{"formula": "CoPtNi₂N", "sg": "P4/mmm", "xc": "rev-vdW-DF2+SOC", "remark": "not the ground state", "density of states within about 0.4 eV of the Fermi energy [states/eV per atom]": 1.389, "max. atomic spin moment ms [Bohr magnetons]": 1.127, "maximum magnitude of the site-projected orbital moment [Bohr magnetons]": 0.050}
{"formula": "Al₂InP₃", "sg": "P6₃22", "case": "(101̄0) biaxial strain, ε = -2.4%", "xc": "DFT-LDA", "density of states within about 0.4 eV of the Fermi energy [states/eV per atom]": 0.283}
{"formula": "Nb₂TiSnS₈", "sg": "P1̄", "xc": "r²SCAN+rVV10", "density of states within about 0.4 eV of the Fermi energy [states/eV per atom]": 0.419}
{"formula": "IrO2", "sg": "Pa-3", "xc": "vdW-DF3-opt2", "density of states within about 0.4 eV of the Fermi energy [states/eV per atom]": 0.629}
{"formula": "Hf2Ta3VC4", "sg": "C2", "xc": "DFT (r2SCAN)", "density of states within about 0.4 eV of the Fermi energy [states/eV per atom]": 0.323, "ω_max(Γ) of the simulation cell [cm⁻¹]": 769.8, "enthalpy of mixing ΔH_mix from the Immm end members HfV₂C₂ and HfTa₂C₂ [meV/atom]": 18.83}
{"formula": "Zr₅MoN₆", "sg": "P3̄m1", "xc": "hybrid DFT (HSE06)", "density of states within about 0.4 eV of the Fermi energy [states/eV per atom]": 0.365}
{"formula": "Sn₇Ge₆Pb₃", "sg": "Pm", "xc": "HISS", "density of states within about 0.4 eV of the Fermi energy [states/eV per atom]": 0.040}
{"formula": "Pd4Au", "sg": "Fmmm", "xc": "DFT (PBEsol)", "density of states within about 0.4 eV of the Fermi energy [states/eV per atom]": 1.438, "ω_max(Γ) of the simulation cell [cm⁻¹]": 215.3}
{"formula": "TaNb5S6", "sg": "P-31m", "case": "+2% biaxial strain in the (0001) plane", "xc": "hybrid DFT (HSE06)", "density of states within about 0.4 eV of the Fermi energy [states/eV per atom]": 0.502, "average in-plane stress (tensile positive) [GPa]": 6.331}
{"formula": "ordered W₀.₅Mo₀.₅Al₅", "sg": "P312", "xc": "DFT (r2SCAN)", "density of states within about 0.4 eV of the Fermi energy [states/eV per atom]": 0.168}
{"formula": "Lu₂PdPtP₂", "sg": "Cm", "xc": "SOGGA", "density of states within about 0.4 eV of the Fermi energy [states/eV per atom]": 0.381}
{"formula": "LaYIr₂Al", "sg": "C2", "xc": "v2-sregTM", "density of states within about 0.4 eV of the Fermi energy [states/eV per atom]": 0.609}